Calculated properties

r²SCAN gives a S–Cu defect pair (S_O–Cu_i) in monoclinic HfO2 (space group P21/c, #14) (remark: a level of S_O–Cu_i may be missing) a metastable transition level (5+/4+) above E_v of 0.13 eV, a metastable transition level (4+/3+) above E_v of 0.87 eV, a metastable triple donor level (3+/2+) above E_v of 0.54 eV, a metastable donor level (1+/0) above E_v of 4.13 eV and a metastable acceptor ionization energy (0/1-) of 3.77 eV.